Calculated properties

With HISS, we obtain for a Si dangling bond (backed by two Si and one O) with added SH near the interface of HfO2/SiO2 on Si(001) (depth 0.6 Å in the Si, upper (001) face against SiO2, interface 1) (remark: one site in one model; the site was built around H, so may be tight; a lower structure may be missing; not checked against measurements) a passivation reaction energy (negative if exothermic) exchanging atoms with orthorhombic S8 and H2 molecules (Fermi level at mid-gap of Si) of -1.61 eV and a reaction energy for passivation by H2S with release of 1/2 H2 (EF at Si mid-gap, negative = exothermic) of -1.11 eV.
With DFT-HSE06, we obtain for a Si dangling bond (backed by three Si) with added SH near the interface of HfO2 on Si(001) (depth 0.6 Å in the Si, upper (001) face against HfO2, interface 1) (remark: one site in one model; the site was built around H, so may be tight; a lower structure may be missing; not checked against measurements) a passivation reaction energy (negative if exothermic) exchanging atoms with orthorhombic S8 and H2 molecules (Fermi level at mid-gap of Si) of -0.78 eV and a reaction energy for passivation by H2S with release of 1/2 H2 (EF at Si mid-gap, negative = exothermic) of -0.36 eV.